Simulation summary

Compound; Space group; Case; Method; Remark; Result
Ga2AlBi3 intermetallic; Pmm2, orthorhombic; -; PBEsol; without LO-TO splitting; top optical phonon 284 cm⁻¹
GaAl2PAs2; P3m1, trigonal; +1.2% isotropic strain within the (0001) plane; ωB97X; -; "calculated smallest direct gap 6.550 eV; energy relative to the unstrained cell 3.348 meV/atom; mean in-plane stress, positive in tension 2.327 GPa"
MoAu2Ag intermetallic; P4/mmm, tetragonal; -; LDA; -; "density of states within about 0.2 eV of the Fermi level 0.611 states/eV per atom; mean Fermi velocity 4.945 10⁵ m/s"
Sr2MgH6; P-3m1; -; PBEsol; without LO-TO splitting; top optical phonon 1286 cm⁻¹
scandium hafnium tungsten oxide Sc2HfWO; P4/mmm, tetragonal; -; AM05; -; density of states within about 0.2 eV of the Fermi level 0.575 states/eV per atom
Mg2SnGeSe6; R3, rhombohedral; -; LAK; -; calculated smallest direct gap 0.830 eV
PtRh3 intermetallic; Pmm2, orthorhombic; -; HSE06; -; energy of formation 0.11 eV per atom
Cd3ZnSe3Te; P3m1, trigonal; -; LDA; -; hole mass (harmonic mean over directions) 0.162 m_e
hafnium tin sulfide HfSnS4; P-3m1, trigonal; -; CAM-B3LYP; -; calculated band gap 4.65 eV
tantalum niobium carbide Ta2NbC3; Immm, orthorhombic; -; rSCAN; doubtful: it includes the strain energy of another functional's geometry; energy of formation -0.71 eV per atom
AlGeP; R3m; -; HSE06; -; calculated smallest direct gap 1.793 eV
tungsten vanadium carbide W3VC4; Amm2, orthorhombic; -; r2SCAN; -; calculated band gap 0.00 eV